Be3N2 (P63/mmc) (temperature: 300) was studied in Boltzmann equation in PET-OMat, on a structure that the potential relaxed and DFT didn't, where its share of the lattice thermal conductivity that is tunnelling between modes at 300 K by the Boltzmann equation in a learned potential equals 4.00 %, its share of the heat-carrying phonons' scattering that is by four-phonon collisions at 300 K by the Boltzmann equation in a learned potential equals 5.0 %, its free path beyond which half of the heat is carried at 300 K by the Boltzmann equation in a learned potential equals 14.4 nm, its lattice thermal conductivity along a at 300 K by the Boltzmann equation in a learned potential equals 21.32 W/(m K), its lattice thermal conductivity along b at 300 K by the Boltzmann equation in a learned potential equals 21.32 W/(m K) and its lattice thermal conductivity along c at 300 K by the Boltzmann equation in a learned potential equals 21.37 W/(m K).